DFT results

Formula  Symmetry  Case  Functional  Result
PtNi7Si4  P-3m1  at 5 GPa  MS2  average DOS within approximately ±0.4 eV of the Fermi level 0.456 states/eV per atom
Hf3 S8 V1  No. 10  uniaxially strained by -1% along [010]  PBE+D3(BJ)  average DOS within approximately ±0.4 eV of the Fermi level 0.286 states/eV per atom; spin polarization near EF 74.89 %; largest on-site spin moment 1.046 μB; energy difference ΔE with respect to the unstrained lattice 0.898 meV per atom; stress along the uniaxial loading direction (positive for tension) -1.394 GPa
ordered LaRu3Si0.5Ge1.5  No. 187  -  PBE  average DOS within approximately ±0.4 eV of the Fermi level 0.884 states/eV per atom
Mo1 P4 Ta1 V2  No. 187  under biaxial strain of -3% in the (0001) plane, other dimensions fixed  revPBE  average DOS within approximately ±0.4 eV of the Fermi level 0.368 states/eV per atom
ordered HfS0.5Se0.5Te  No. 156  P3m1 site ordering, fraction of unlike pairs = 40%  r2SCAN+rVV10  average DOS within approximately ±0.4 eV of the Fermi level 0.169 states/eV per atom
Al5 Cu4 Ir3  No. 35  -  PBEsol  average DOS within approximately ±0.4 eV of the Fermi level 0.389 states/eV per atom
O1 Si6  No. 163  -  PBEsol  average DOS within approximately ±0.4 eV of the Fermi level 0.345 states/eV per atom
Ru3Cu2NiAl6  Cmmm  -3.6% uniaxial strain along [010]  rev-vdW-DF2  average DOS within approximately ±0.4 eV of the Fermi level 0.310 states/eV per atom